orthorhombic Hf4CN(0 1 0) (#65), 7.6-Å-thick slab; DFT (LDA); density of states within about 0.2 eV of the Fermi level: 0.808 states/eV per atom
monoclinic HfTi5N6(1 0 0) (#12), 13.6-Å-thick slab; optB88-vdW; density of states within about 0.2 eV of the Fermi level: 0.422 states/eV per atom
tetragonal SrFePdGe2(1 0 0) (#119), 4.2-Å-thick slab; DFT-PBEsol; density of states within about 0.2 eV of the Fermi level: 0.841 states/eV per atom; spin polarisation near the Fermi level: -11.16 %; largest spin moment on one atom: 2.278 μB
palladium monosilicide, thin film exposing the (100) face, approx. thickness 11 Å, Al instead of the outermost Si; DFT-PBEsol; density of states within about 0.2 eV of the Fermi level: 0.471 states/eV per atom
Ni2CuAl (Pmm2), (110) surface, 4.2 Å film; DFT-r2SCAN; density of states within about 0.2 eV of the Fermi level: 0.669 states/eV per atom
triiron carbide, thin film exposing the (100) face, approx. thickness 8 Å, Ru instead of the outermost Fe; DFT-PBE; density of states within about 0.2 eV of the Fermi level: 0.918 states/eV per atom; spin polarisation near the Fermi level: -13.77 %; largest spin moment on one atom: 2.609 μB
monoclinic BiInSb2Te6 (#8); DFT (LDA) (remark: doubtful); density of states within about 0.2 eV of the Fermi level: 0.078 states/eV per atom
Mg3Au, thin film exposing the (0001) face, approx. thickness 13 Å, Ag instead of the outermost Mg; DFT-PBEsol; density of states within about 0.2 eV of the Fermi level: 0.411 states/eV per atom
wolfram, thin film exposing the (110) face, approx. thickness 11 Å, Ag instead of the outermost W; optB86b-vdW; density of states within about 0.2 eV of the Fermi level: 0.667 states/eV per atom
Ca2N (R-3m), (11-20) surface, 3.6 Å film; DFT-PBE; density of states within about 0.2 eV of the Fermi level: 0.285 states/eV per atom
tetragonal copper monoxide(1 0 1) (#131), 7.6-Å-thick slab; DFT-PBEsol; density of states within about 0.2 eV of the Fermi level: 0.691 states/eV per atom
monoclinic AgAl3 (#12); vdW-DF-cx; density of states within about 0.2 eV of the Fermi level: 0.365 states/eV per atom